First-principles data

TiGeO₃ [R3̄] | r²SCAN+rVV10 | m_h* along the heaviest direction: 0.90 m_0 | energy separation between the highest and second-highest valence bands at the VBM k-point: 2.43 eV | smallest splitting between the lowest and next conduction bands near the conduction band minimum: 0.11 eV | closest approach in energy of the top valence band to the next lower band around the VBM: 2.07 eV | avg. intralayer hole eff. mass: 0.54 m_0